r2SCAN+rVV10 with HSE06 band edges predicts that hexagonal boron nitride (0001) on tetragonal Ba4As2O(001) has a band offset VBM(BN) − VBM(Ba4As2O) of -3.46 eV and a band offset CBM(BN) − CBM(Ba4As2O) of 0.927 eV.